Compound & Space group & Case & Theory & Calculated E$_{gap}$ [eV] \\
\hline
tetragonal PbTiO$_3$ & P4mm, No. 99 & uniaxial strain ∥ [110]: -1.5% & DFT-PBE & 1.9 \\
Pd$_2$InAl$_3$ & Fmm2, No. 42 & - & WC & 0.0 \\